{"compound": "baddeleyite-type hafnium dioxide", "system": "complex formed by C incorporated on the O sublattice and S incorporated on the O sublattice, charge -2, at a 4-fold site of O and a 3-fold site of O, C1 symmetry", "method": "DFT-r2SCAN", "average C–Hf bond length over 4 bonds to the defect C [Å]": 2.121, "net integrated spin magnetization [μB]": 0}